Task: estimate the B3LYP result for rhombohedral Ca₂BO₃F (space group R3̄c, rhombohedral).
Answer: calculated bandgap energy 5.4 eV

Task: estimate the EV93 result for tetragonal In₂Sr₃O₅Se (space group P4/mmm, tetragonal).
Answer: calculated bandgap energy 1.4 eV

Task: estimate the HSE result for rock salt yttrium antimonide (space group Fm3̄m, cubic).
Answer: calculated bandgap energy 0.0 eV

Q: What does evGW0@r2SCAN give for SrAg2SnS3Se (space group P2)?
A: The calculated bandgap energy is 1.1 eV.